Simulation summary

GGA-PBE predicts that K2HCl (R-3m) has a lattice constant a of 4.270 Å, a lattice constant c of 21.04 Å, a density of 1.719 g/cm³, a mean distance to the nearest neighbour of 2.981 Å and a shortest distance between two atoms of 2.934 Å.
GGA-PBEsol gives Ge substituting for Ga in CuAu-ordered GaAlN2 (P-4m2) (12.5% Ge) a lattice constant a of 3.143 Å, a lattice constant c of 4.439 Å, a mean distance from the doped site to its 4 nearest neighbours of 1.895 Å and a change in volume per atom of 0.377 %.
GGA-PBE predicts that a Bi_Hg center in rhombohedral ordered Hg0.5Zn0.5CO3 (R-3, #148) (1/4 substitution) has a lattice constant a of 4.928 Å, a lattice constant c of 16.60 Å, a mean distance from the doped site to its 6 nearest neighbours of 2.424 Å and a change in volume per atom of 3.231 %.
r²SCAN predicts that a Cd_Al center in trigonal In2AlAsSb2 (P3m1, #156) (1/4 substitution) has a lattice constant a of 4.421 Å, a lattice constant c of 11.04 Å, a mean distance from the doped site to its 4 nearest neighbours of 2.754 Å and a change in volume per atom of 0.710 %.
r²SCAN gives tetragonal ordered ScAuSn0.5Ge0.5 (P-4m2, #115) a lattice constant a of 4.490 Å and a lattice constant c of 6.358 Å.
GGA-PBEsol predicts that a B_C center in trigonal TaNbCN (P3m1, #156) (1/9 substitution) has a lattice constant a of 2.983 Å, a lattice constant c of 5.709 Å, a mean distance from the doped site to its 6 nearest neighbours of 2.250 Å and a change in volume per atom of 0.605 %.
GGA-PBEsol predicts that a Bi_W center in monoclinic ordered TaW0.5Mo0.5 (C2/m, #12) (12.5% Bi-doped) has a lattice constant a of 5.615 Å, a lattice constant b of 9.008 Å, a lattice constant c of 2.815 Å, a mean distance from the doped site to its 8 nearest neighbours of 2.875 Å and a change in volume per atom of 1.556 %.
GGA-PBEsol predicts that a Bi_W center (next to 2 Ta and 6 W) in orthorhombic ordered TaW1.5Mo0.5 (Cmm2, #35) (16.7% Bi-doped) has a lattice constant a of 3.238 Å, a lattice constant b of 4.537 Å, a lattice constant c of 13.75 Å, a mean distance from the doped site to its 8 nearest neighbours of 2.878 Å and a change in volume per atom of 3.766 %.
GGA-PBEsol gives a N_O center (site 2 of 2) in tetragonal strontium titanium oxide (P4/mmm, #123) (5.56% N doping, +1% biaxial strain in the (001) plane) a lattice constant a of 3.935 Å, a lattice constant c of 3.891 Å, a mean distance from the doped site to its 2 nearest neighbours of 1.945 Å and a change in volume per atom of 0.589 %.
GGA-PBEsol gives a Hg_Al center (site 1 of 4) in trigonal InAl2N3 (P3m1, #156) (1/12 substitution) a lattice constant a of 3.268 Å, a lattice constant c of 16.08 Å, a mean distance from the doped site to its 4 nearest neighbours of 2.269 Å and a change in volume per atom of 2.756 %.
GGA-PBEsol predicts that cubic ordered CdSe0.75S0.25 (P-43m, #215) has a lattice constant a of 6.008 Å, a density of 5.502 g/cm³, a mean distance to the nearest neighbour of 2.570 Å and a mean distance from Se to its 4 nearest neighbours of 2.624 Å.
GGA-PBE predicts that Zn substituting for Al (next to 8 Al and 4 Ta) in TaNbAl6 (P4/mmm) (4.17% Zn) has a lattice constant a of 3.854 Å, a lattice constant c of 8.615 Å, a mean distance from the doped site to its 12 nearest neighbours of 2.827 Å and a change in volume per atom of -0.019 %.
GGA-PBEsol predicts that a Se_N center (site 2 of 4) in orthorhombic YSc2N3 (Pmmm, #47) (1/12 substitution) has a lattice constant a of 3.280 Å, a lattice constant b of 4.741 Å, a lattice constant c of 9.962 Å, a mean distance from the doped site to its 6 nearest neighbours of 2.560 Å and a change in volume per atom of 5.437 %.
GGA-PBEsol gives Co2HfSi2 (I4/mmm) a lattice constant a of 3.689 Å, a lattice constant c of 9.532 Å, a density of 9.023 g/cm³, a mean distance to the nearest neighbour of 2.342 Å and a mean distance from Hf to its 16 nearest neighbours of 2.934 Å.
rVV10 predicts that a Br_Te center (next to 3 Bi) in rhombohedral GeBi2Te4 (R3m, #160) (1/16 substitution) has a lattice constant a of 4.427 Å, a lattice constant c of 42.33 Å, a mean distance from the doped site to its 3 nearest neighbours of 3.103 Å and a change in volume per atom of 0.308 %.
GGA-PBEsol gives rhombohedral ordered Sr0.5Ca0.5F2 (R-3m, #166) a lattice constant a of 3.961 Å, a lattice constant c of 19.32 Å, a density of 3.866 g/cm³, a mean distance to the nearest neighbour of 2.375 Å and a shortest distance between two atoms of 2.332 Å.